monoclinic ordered CrSe1.25S0.75 [Cm, monoclinic] by LDA (remark: doubtful: it includes the strain energy of another functional's geometry) → excess enthalpy over a mechanical mixture of P63/mmc CrS2 and P63/mmc CrSe2 1.031 meV/atom